(010) monoclinic HfZr2TiN4 surface (C2/m, No. 12), 7.9 Å thick film; r2SCAN meta-GGA; mean nearest-neighbour (NN) spacing: 2.113 angstrom; separation of the film's two opposite outermost atomic planes: 6.466 angstrom; closest atom–atom distance: 1.975 angstrom
NbNi2Sn, (110) slab, thickness t ≈ 11 Å; HSE06 hybrid DFT; theoretical band gap Eg: 0.00 eV
LuBiO4 (P2/c), (001) surface, 8.1 Å film; DFT (PBEsol); E_surf: 1.17 J/m²
Ga5NAs4 (Imm2), (100) surface, 3.8 Å film; r2SCAN meta-GGA; theoretical lowest direct band-gap energy E_dir: 2.313 eV
(11-20) rhombohedral Ba2CaAu surface (R3m, No. 160), 6.7 Å thick film; HSE06 hybrid DFT; mean density of states in a window of roughly ±0.2 eV centred on EF: 1.018 states/eV per atom
MgY2Ga2 (P4/mbm), (100) surface, 11.0 Å film; DFT-LDA (remark: doubtful: it includes the strain energy of another functional's geometry); E_surf: 1.50 J/m²
tetragonal GaSn2Bi (I-42d, No. 122); MACE-MPA-0 (machine-learned potential); modulus of rigidity (Hill average): 9.13 GPa; VRH-averaged elastic modulus E: 25.33 GPa; elastic constant C11: 45.73 GPa; elastic constant C12: 32.72 GPa; elastic constant C13: 32.83 GPa; elastic constant C33: 48.02 GPa
cubic MgLaScIn (F-43m, No. 216), neutral Mg monovacancy, vs. pure elements, 32 atoms/cell; MACE-MPA-0 (machine-learned potential); energy of formation: 0.92 eV
monoclinic Rb2KAg3C6 (C2/m, No. 12); r2SCAN meta-GGA; average volume per atom: 25.9 Å^3/atom
hexagonal Mn3Ni (P63/mmc, No. 194); MEAM (force field); modulus of rigidity (Hill average): 46.85 GPa; VRH-averaged elastic modulus E: 127.0 GPa; elastic constant C11: 210.1 GPa; elastic constant C12: 122.4 GPa; elastic constant C13: 105.9 GPa; elastic constant C33: 229.0 GPa
tetragonal Zr2TaSi2 (P4/mbm, No. 127); BEEF-vdW (remark: doubtful: the average over energy may be far from the value at the Fermi level itself, and can even change the other way); mean density of states in a window of roughly ±0.4 eV centred on EF: 0.484 states/eV per atom
trigonal Au4In3Sb3 (P3m1, No. 156); r²SCAN-L; mean density of states in a window of roughly ±0.4 eV centred on EF: 0.365 states/eV per atom
(010) orthorhombic Hf4Zr3Ti surface (Pmn21, No. 31), 12.6 Å thick film; MVS (remark: doubtful); mean density of states in a window of roughly ±0.2 eV centred on EF: 0.538 states/eV per atom
monoclinic In3Ga3As2Sb4 (Cm, No. 8), Si-on-Ga substitution (site 2 of 3), 11.1% Si-doped; r2SCAN meta-GGA; lattice constant a: 14.37 angstrom; length of lattice vector b: 4.414 angstrom; unit cell dimension c: 12.42 angstrom; mean dopant–neighbour distance over the 4 closest atoms: 2.523 angstrom; lattice volume change on a per-atom basis: 0.269 %
monoclinic AlGa5P2As4 (C2/m, No. 12); DFT (PBEsol); E_form: -0.09 eV/atom
BaYB12 (Fm-3m), neutral B vacancy, 56-atom cell, from the pure elements; DFT (PBEsol); energy of formation: 3.91 eV
monoclinic YSeO3F (P21/c, No. 14), S-on-Se substitution, site fraction 1/4; optB86b-vdW (remark: doubtful: it includes the strain energy of another functional's geometry); substitutional energy: -1.16 eV
BaPd2Ga (P63/mmc), (10-10) surface, 7.6 Å film; HISS (remark: doubtful); mean density of states in a window of roughly ±0.2 eV centred on EF: 0.513 states/eV per atom
(11-20) rhombohedral Ba2AgCu surface (R3m, No. 160), 9.2 Å thick film; HSE06 hybrid DFT; work function Φ: 2.50 eV
(010) orthorhombic VWMo2Si8 surface (Cmm2, No. 35), 3.9 Å thick film; r²SCAN+rVV10+SOC; work function Φ: 4.48 eV
monoclinic MgPbSn2Te4 (P2/m, No. 10), Sb-on-Sn substitution (site 1 of 2), site fraction 1/8; HSE06 hybrid DFT; theoretical HOMO-LUMO energy gap ΔEHL: 0.000 eV
(101) tetragonal Ti5PdSb2 surface (I4/mcm, No. 140), 11.5 Å thick film; SG4 (remark: doubtful: it includes the strain energy of another functional's geometry); E_surf: 1.79 J/m²
CaPtAuAl2 (P4/nmm), (100) surface, 8.6 Å film; HSE06 hybrid DFT; work function Φ: 3.86 eV
monoclinic Ti6P2O (C2/m, No. 12); PBEsol+DMFT; largest lasting magnetic moment of any d shell in the paramagnetic regime: 0.165 Bohr magnetons; instantaneous d-shell moment (maximum over sites): 1.656 Bohr magnetons; m*/m_band: 1.232
tetragonal CaRuFeSi2 (I-4m2, No. 119), neutral Ru monovacancy, supercell size: 25 atoms; HISS (remark: doubtful: the cells may be in different spin or electronic states, so their differences needn't come from the stated change); mean density of states in a window of roughly ±0.4 eV centred on EF: 0.263 states/eV per atom
rhombohedral Rb2O (R-3m, No. 166); DFT (PBEsol); lattice constant a: 4.171 angstrom; unit cell dimension c: 37.70 angstrom
hexagonal BaPd5 (P6/mmm, No. 191), Cs-on-Ba substitution, site fraction 1/6; DFT (PBEsol); substitutional energy: 3.10 eV
WMo2Se4Te2, isolated sheet; r2SCAN meta-GGA; lattice constant a: 3.400 angstrom; length of lattice vector b: 17.62 angstrom; thickness d from the bottommost to the topmost atom: 3.550 angstrom
(100) tetragonal MnPt7Ge2 surface (I4/mmm, No. 139), 3.9 Å thick film; r2SCAN meta-GGA; work function Φ: 4.95 eV
tetragonal TiPdAu (I4mm, No. 107); PET-OMAD-S (machine-learned potential); average volume per atom: 15.6 Å^3/atom
(110) tetragonal CsBr2 surface (I4/mmm, No. 139), 13.8 Å thick film; MS1; EA: 3.09 eV
(10-10) hexagonal La6GaSn2 surface (P-62m, No. 189), 21.2 Å thick film; HSEsol; work function Φ: 2.59 eV